Calculated properties

1. amorphous In-Ga-O with In:Ga = 1:1, O atom (bonded to 2 In and 2 Ga; 3.01 Å from the defect) at an O vacancy holding one H (charge -1; as H on metal; the missing O was bonded to 1 In and 2 Ga; nearest metals Ga at 1.9 Å, Ga at 2.0 Å, In at 2.2 Å, In at 3.1 Å and Ga at 3.2 Å): LAK on r2SCAN geometries (remark: such values missed their lab check; a learned potential made the glass; it may ionize in a larger cell; metals trap two of the electrons, and in HSE06 such forms are almost never as stable as charge +1) C_Q(¹⁷O) 3.05 MHz
2. amorphous phase of In-Ga-Zn-O with 4:1:1 cation stoichiometry, O atom (bonded to 4 In; 3.58 Å from the defect) at an O vacancy holding one H (charge -1; as H on metal; the missing O was bonded to 2 In, 1 Ga and 1 Zn; nearest metals Zn at 1.8 Å, In at 1.8 Å, Zn at 2.5 Å, In at 2.7 Å and In at 3.5 Å): LAK on r2SCAN geometries (remark: such values missed their lab check; a learned potential made the glass; it may ionize in a larger cell; metals trap two of the electrons, and in HSE06 such forms are almost never as stable as charge +1) C_Q(¹⁷O) 2.13 MHz
3. amorphous InGaZnO4 of low density (5.24 g/cm³), O atom (bonded to 3 In and 1 Zn; 3.11 Å from the defect) at interstitial H (charge -1; as a hydroxyl; nearest metals Zn at 2.3 Å, Zn at 2.6 Å, In at 2.9 Å, In at 3.0 Å and In at 3.3 Å): LAK on r2SCAN geometries (remark: such values missed their lab check; a learned potential made the glass; metals trap two of the electrons, and in HSE06 such forms are almost never as stable as charge +1) C_Q(¹⁷O) -1.06 MHz
4. amorphous phase of In-Ga-Zn-O with 5:1:6 cation stoichiometry, O atom (bonded to 2 In and 2 Zn; 3.90 Å from the defect) at interstitial H (charge -1; as a hydroxyl; nearest metals In at 2.6 Å, Zn at 2.6 Å, In at 2.7 Å, Zn at 2.7 Å and In at 2.8 Å): LAK on r2SCAN geometries (remark: such values missed their lab check; a learned potential made the glass; the structure isn't a minimum in HSE06; it may ionize in a larger cell; metals trap two of the electrons, and in HSE06 such forms are almost never as stable as charge +1) C_Q(¹⁷O) -2.36 MHz
5. amorphous phase of In-Ga-Zn-O with 1:4:1 cation stoichiometry, O atom (bonded to 3 Ga; 3.98 Å from the defect) at an O vacancy (charge 0; the missing O was bonded to 1 In and 1 Ga; nearest metals Ga at 1.6 Å, In at 1.7 Å, Ga at 2.8 Å, Zn at 3.0 Å and Ga at 3.7 Å): DFT (r2SCAN) (remark: such values missed their lab check; a learned potential made the glass) C_Q(¹⁷O) 5.29 MHz, electric-field-gradient (EFG) asymmetry η 0.23
6. amorphous phase of In-Ga-Zn-O with 2:1:1 cation stoichiometry, O atom (bonded to 3 In and 1 Zn; 3.16 Å from the defect) at an O vacancy (charge 0; the missing O was bonded to 1 Ga and 2 Zn; nearest metals Ga at 1.6 Å, Zn at 1.6 Å, Zn at 2.8 Å, Zn at 3.0 Å and Zn at 3.3 Å): DFT (r2SCAN) (remark: such values missed their lab check; a learned potential made the glass) C_Q(¹⁷O) 4.04 MHz, electric-field-gradient (EFG) asymmetry η 0.41
7. amorphous Ga-Zn-O with Ga:Zn = 1:5, O atom (bonded to 1 Ga and 2 Zn; 3.29 Å from the defect) at an O vacancy holding two H (charge +2; as one H on metal and a hydroxyl; the missing O was bonded to 4 Zn; nearest metals Zn at 2.1 Å, Zn at 2.2 Å, Zn at 2.3 Å, Zn at 2.8 Å and Zn at 3.7 Å): DFT (r2SCAN) (remark: such values missed their lab check; a learned potential made the glass) C_Q(¹⁷O) 5.85 MHz, electric-field-gradient (EFG) asymmetry η 0.40
8. amorphous phase of In-Ga-Zn-O with 3:1:1 cation stoichiometry, O atom (bonded to 4 In at 2.06 to 2.51 Å), quenched structure 3, no defects: r2SCAN with semicore states (remark: such values missed their lab check; a learned potential made the glass) C_Q(¹⁷O) 2.68 MHz
9. amorphous phase of In-Ga-Zn-O with 2:1:2 cation stoichiometry, O atom (bonded to 2 In and 2 Zn; 3.01 Å from the defect) at an O vacancy holding one H (charge -1; as H on metal; the missing O was bonded to 1 In, 1 Ga and 1 Zn; nearest metals Ga at 1.8 Å, Zn at 2.0 Å, In at 2.5 Å, Zn at 3.0 Å and Zn at 3.3 Å): LAK on r2SCAN geometries (remark: such values missed their lab check; a learned potential made the glass; it may ionize in a larger cell; metals trap two of the electrons, and in HSE06 such forms are almost never as stable as charge +1; includes a lasting rearrangement of the glass; the sign means little, as η is near 1) C_Q(¹⁷O) -1.44 MHz
10. amorphous In2O3, O atom (bonded to 4 In; 3.17 Å from the defect) (the lower in coupling of 2 such) at an O vacancy (charge +2; the missing O was bonded to 3 In; nearest metals In at 2.2 Å, In at 2.4 Å, In at 2.6 Å, In at 3.2 Å and In at 3.6 Å): HSE06 on r2SCAN geometries (remark: such values missed their lab check; a learned potential made the glass) C_Q(¹⁷O) -3.43 MHz
11. amorphous phase of In-Ga-Zn-O with 1:1:4 cation stoichiometry, O atom (bonded to 1 Ga and 2 Zn; to 1 In, 1 Ga and 2 Zn without the defect; 2.67 Å from the defect) at an O vacancy (charge +2; the missing O was bonded to 1 In, 1 Ga and 1 Zn; nearest metals In at 2.2 Å, Zn at 2.3 Å, Ga at 2.8 Å, Zn at 3.1 Å and Zn at 3.4 Å): HSE06 on r2SCAN geometries (remark: such values missed their lab check; a learned potential made the glass) C_Q(¹⁷O) 4.64 MHz
12. amorphous phase of In-Ga-Zn-O with 2:2:1 cation stoichiometry, O atom (bonded to 2 In, 1 Ga and 1 Zn; 3.62 Å from the defect) at interstitial H (charge -1; as a hydroxyl; nearest metals Zn at 2.3 Å, Ga at 2.4 Å, Ga at 2.4 Å, In at 2.8 Å and In at 2.9 Å): HSE06 on r2SCAN geometries (remark: such values missed their lab check; a learned potential made the glass; it may ionize in a larger cell; metals trap two of the electrons, and in HSE06 such forms are almost never as stable as charge +1) C_Q(¹⁷O) 3.25 MHz
13. amorphous phase of In-Ga-Zn-O with 5:1:3 cation stoichiometry, O atom (bonded to 3 In and 1 Zn; 2.75 Å from the defect) (the lower in coupling of 2 such) at an O vacancy holding one H (charge -1; as H on metal; the missing O was bonded to 2 In, 1 Ga and 1 Zn; nearest metals In at 1.8 Å, In at 1.9 Å, In at 2.7 Å, In at 3.3 Å and Ga at 3.6 Å): LAK on r2SCAN geometries (remark: such values missed their lab check; a learned potential made the glass; it may ionize in a larger cell; metals trap two of the electrons, and in HSE06 such forms are almost never as stable as charge +1) C_Q(¹⁷O) 0.76 MHz
14. amorphous In-Ga-O with In:Ga = 3:1, O atom (bonded to 3 In at 2.04 to 2.07 Å), quenched structure 3, no defects: r2SCAN with semicore states (remark: such values missed their lab check; a learned potential made the glass) C_Q(¹⁷O) 5.69 MHz
15. amorphous In-Zn oxide (In:Zn = 1:5), O atom (bonded to 4 Zn; 3.90 Å from the defect) at an O vacancy holding two H (charge +2; as one H on metal and a hydroxyl; the missing O was bonded to 3 In; nearest metals In at 2.1 Å, In at 2.2 Å, In at 2.9 Å, Zn at 3.5 Å and In at 3.6 Å): DFT (r2SCAN) (remark: such values missed their lab check; a learned potential made the glass) C_Q(¹⁷O) 2.02 MHz, electric-field-gradient (EFG) asymmetry η 0.68
16. amorphous In-Ga-Zn oxide (In:Ga:Zn = 1:3:2), O atom (bonded to 1 In, 1 Ga and 1 Zn at 1.91 to 2.02 Å), defect-free, quenched sample 1: DFT (r2SCAN) (remark: such values missed their lab check; a learned potential made the glass) C_Q(¹⁷O) 5.13 MHz, electric-field-gradient (EFG) asymmetry η 0.36
17. amorphous In-Ga oxide (In:Ga = 1:2), O atom (bonded to 1 In and 2 Ga; 2.80 Å from the defect) at an O vacancy holding one H (charge +1; as H on metal; the missing O was bonded to 2 In and 2 Ga; nearest metals Ga at 1.8 Å, Ga at 2.2 Å, In at 2.3 Å, In at 2.7 Å and Ga at 3.5 Å): DFT (r2SCAN) (remark: such values missed their lab check; a learned potential made the glass; includes a lasting rearrangement of the glass) C_Q(¹⁷O) 5.13 MHz, electric-field-gradient (EFG) asymmetry η 0.53
18. amorphous In-Zn-O with In:Zn = 1:3, O atom (bonded to 1 In and 3 Zn; to 1 In and 4 Zn without the defect; 3.22 Å from the defect) at an O vacancy holding one H (charge -1; as H on metal; the missing O was bonded to 1 In and 3 Zn; nearest metals Zn at 1.5 Å, Zn at 1.7 Å, Zn at 1.8 Å, Zn at 2.6 Å and Zn at 2.9 Å): DFT (r2SCAN) (remark: such values missed their lab check; a learned potential made the glass; metals trap two of the electrons, and in HSE06 such forms are almost never as stable as charge +1) C_Q(¹⁷O) -3.40 MHz, electric-field-gradient (EFG) asymmetry η 0.68
19. amorphous phase of In-Ga-Zn-O with 10:1:1 cation stoichiometry, O atom (bonded to 4 In at 2.07 to 2.33 Å) (the higher in coupling of 2 such), quenched structure 3, no defects: r2SCAN with semicore states (remark: such values missed their lab check; a learned potential made the glass) C_Q(¹⁷O) -2.58 MHz